DFT results

## ordered In<sub>0.5</sub>Ga<sub>0.5</sub>As in #26
PBEsol+D3(BJ) results
remark: doubtful: it includes the strain energy of another functional's geometry
formation energy: -0.15 eV per atom

## KTlTiF<sub>6</sub> in #156
LDA results
remark: doubtful: it includes the strain energy of another functional's geometry
formation energy: -3.17 eV per atom